GGA-PBE gives Ge_i⁰ in triclinic SiGe (P1) (32-site supercell, μ_Si at the Si-rich limit) (remark: doubtful: it includes the strain energy of another functional's geometry) an energy of formation of 3.78 eV.

HSE06@PBE predicts that In4TeSe2S (P3m1) has a calculated maximum gap around the Fermi energy of 0.621 eV and a calculated gap between the highest occupied and lowest unoccupied levels of 0.621 eV.

HSE06@PBE predicts that a (11-20)-oriented trigonal NbLiO3 surface (10.1 Å slab) has an ionisation energy of 8.14 eV.

PET-OMAD-S (machine-learned potential) gives trigonal Cs4Tl3InI8 (cesium thallium indium iodide) (P-3m1) an E_f of -1.14 eV/atom.

GGA-PBE predicts that a (11-20)-oriented rhombohedral Cu-Al compound Cu4Al3 surface (R-3m) (4.0 Å slab) (remark: doubtful: it includes the strain energy of another functional's geometry) has a surface energy γ of 1.42 J/m^2.

GGA-PBEsol gives the (010) surface plane of monoclinic Na2CoGaO4 (sodium cobalt gallium oxide) (C2/m) (5.9 Å slab) an E_vac − E_CBM of 3.40 eV.

optB88-vdW gives a neutral B interstitial in NbAl12 (Im-3) (26-atom cell, Al-rich) (remark: doubtful: it includes the strain energy of another functional's geometry) an energy of formation of 0.42 eV.

WC predicts that a (110)-oriented film of Au-Ga-Al compound AuGaAl (t ≈ 11 Å, outermost Al atoms replaced with In) has an electron work function of 4.37 eV.

GGA-PBE gives a (010)-oriented marcasite FeTe2 surface (6.2 Å slab) (remark: doubtful) a DOS near E_F (about ±0.2 eV) of 0.793 states/eV per atom.

vdW-DF-cx predicts that the (10-10) surface of wurtzite GaN (P63mc) (5.5 Å film) has an ionisation energy of 5.78 eV. In experiments on GaN (P63mc), the ionisation energy is 7.5 eV (p-type; sum of electron affinity and band gap).

GGA-PBE gives a (001)-oriented B1 LaSe surface (18.3 Å slab) a surface energy γ of 0.46 J/m^2.

SevenNet-l3i5 (machine-learned potential) gives a neutral In vacancy in Al2InN3 (Cmc21) (48-atom cell, from the pure elements) an energy of formation of 5.27 eV.

PBEsol+D3 predicts that Li substituting for Zn in BeZnO2 (P3m1) (1 in 9) (remark: doubtful) has a net μ_spin per cell of 0.163 μB and a max. atomic spin moment m_s of 0.019 μB.

HSE06@PBE gives Bi_As (site 2 of 3) in monoclinic AlGa5P3As3 (Pm) (site fraction 1/6) a calculated maximum gap around the Fermi energy of 1.368 eV and a calculated gap between the highest occupied and lowest unoccupied levels of 1.368 eV.

r²SCAN gives a freestanding sheet of MnSb2F12 an ionisation energy of 8.51 eV.

r²SCAN predicts that a freestanding sheet of monoclinic MoWS2Se2 (Cm) (thickness of 5 layers) has an ionisation energy of 5.20 eV.